Task: estimate the ωB97X-D3(BJ) result for gaseous H2O (name: water).
Answer: O-H distance (center to ligand) 0.961 Å and H-O-H angle 105 degrees

Q: What does PBE0-D3(BJ)//ωB97X-D3(BJ) give for the gas-phase dissociation GaMe2(StBu) → GaMe2 + StBu (remark: not checked against measurements)?
A: The bond dissociation energy at 0 K is 3.55 eV.

Q: What does scalar-relativistic r2SCAN give for an isolated pair of neutral P and Mo atoms (lowest electronic state found, spin-unrestricted)?
A: The expectation value of S² (1.1 Å apart) is 0.77, the expectation value of S² (1.2 Å apart) is 0.77, the expectation value of S² (1.3 Å apart) is 3.76, the expectation value of S² (1.4 Å apart) is 3.77, the expectation value of S² (1.5 Å apart) is 3.77 and the expectation value of S² (1.6 Å apart) is 3.78.

Task: estimate the ωB97X-D3(BJ) result for gaseous InCl3(NH3)⁻ (doublet, anion of: amminetrichloroindium).
Answer: In-Cl distance (center to ligand) 2.535 Å, In-N distance 2.361 Å, smallest Cl-In-Cl angle 117 degrees, largest Cl-In-Cl angle 118 degrees, smallest Cl-In-N angle 80 degrees and largest Cl-In-N angle 81 degrees

Q: What does r²SCAN give for oxygen interstitial in a-In2O3 (at a site where it rests at charge 0 as a peroxide ion, with O bonded to In at 2.21 Å, In at 2.45 Å, In at 2.57 Å, and O bonded to In at 2.18 Å, In at 2.23 Å) (remark: a learned potential made the glass; not checked against measurements, and a related check on crystals missed; a single hole may be bound too weakly; one site in one model; a lower form of another sort isn't counted)?
A: The transition level below conduction band (0/-1) is -0.01 eV, the transition level below conduction band (-1/-2) is 0.78 eV, the transition level above valence band (0/-1) is 1.07 eV and the transition level above valence band (-1/-2) is 0.28 eV.

Q: What does scalar-relativistic r2SCAN give for the aluminum–potassium neutral-atom pair in isolation (lowest electronic state found, spin-unrestricted)?
A: The expectation value of S² (0.125 Å apart) is 0.00, the expectation value of S² (0.15 Å apart) is 2.00, the expectation value of S² (0.2 Å apart) is 0.00, the expectation value of S² (0.25 Å apart) is 0.00, the expectation value of S² (0.3 Å apart) is 0.00 and the expectation value of S² (0.35 Å apart) is 0.00.

Task: estimate the transition-state theory on rev-vdW-DF2//r2SCAN+rVV10 result for the reaction [C4H7O]H* + RuO4 → [C4H7O]ORuO2(OH)* at a full inhibitor layer of butanal (bound by butanal → C4H8O*; 0.9 per nm²) on amorphous Si3N4 with 4.3 NH2 and 4.3 NH per nm² (1.16 nm² cell, gas at 10 Pa) (remark: not checked against measurements; its edge-sharing tetrahedra may be unusually reactive; one patch of a glass that a learned potential made; the slab has a lower form; with estimated vibrations).
Answer: Arrhenius activation energy of the reaction from the adsorbed state (250 °C) 0.40 eV, log10 of the rate constant of the reaction from the adsorbed state in s⁻¹ (250 °C) 8.8, log10 of the reverse rate constant in s⁻¹ (250 °C) -2.3 and log10 of the reaction probability per collision (250 °C) -1.7

Task: estimate the transition-state theory on optB88-vdW//r2SCAN+rVV10 result for the reaction nPrCOOH → C4H7O2* + H* (by C-H scission; nPrCOOH = butanoic acid) on bare copper(111) (0.88 nm² cell, gas at 10 Pa) (remark: r2SCAN+rVV10 missed its lab check on sticking probabilities; assumes that the H is carried off; with estimated vibrations).
Answer: log10 of the net rate per site in s⁻¹, ignoring competing reactions (150 °C) -7.7, log10 of the net rate per site in s⁻¹, ignoring competing reactions (250 °C) -6.2, log10 of the net rate per site in s⁻¹, ignoring competing reactions (350 °C) -5.2 and log10 of the net rate per site in s⁻¹, ignoring competing reactions (450 °C) -4.4